First-principles data

triclinic ZnN6 (P1, #1), Ag_i^{×} center, 28-atom cell / TASK / net spin magnetisation per cell 1 μB / highest spin magnetic moment among all atomic sites 0.192 μB
IrRh2Zn (I4/mmm), (100) surface, 3.8 Å film / PBEsol / density of electronic states g(E) within roughly 0.2 eV on either side of the Fermi level 1.185 states/eV per atom
monoclinic InB4Sb5 (Cm, #8), V_Sb^{×} center (next to 2 B), 30-atom cell, from the pure elements / rMS-RPBEl (remark: doubtful: it includes the strain energy of another functional's geometry) / ΔE_f 0.3 eV
orthorhombic Au6PdMg (Fmmm, #69), (110)-oriented surface, 7.0 Å film / EAM (force field) / surface energy γ 0.9 J m-2